Computed values

HSE gives Gd2W2MoO12 in P212121 a high-frequency relative permittivity of 2.51, a lowest optical phonon frequency at Γ of 34 cm⁻¹, a highest Γ-point phonon frequency including LO–TO splitting of 1028 cm⁻¹ and a width of the range with a negative dielectric constant within the 770–1250 cm⁻¹ window of 128 cm⁻¹.
HSE06, on the structure from r2SCAN predicts that Gd₂Hf₄O₁₁ in Cm, #8 has a high-frequency relative permittivity of 4.20.
r²SCAN gives Ca₂AgO₃ in P-1, #2 a high-frequency relative permittivity of 11.02, a lowest optical phonon frequency at Γ of 87 cm⁻¹ and a highest Γ-point phonon frequency including LO–TO splitting of 583 cm⁻¹.
r2SCANh predicts that MgGaAlGeAs4 in I-4 has a high-frequency relative permittivity of 9.34, a lowest optical phonon frequency at Γ of 85 cm⁻¹ and a highest Γ-point phonon frequency including LO–TO splitting of 364 cm⁻¹.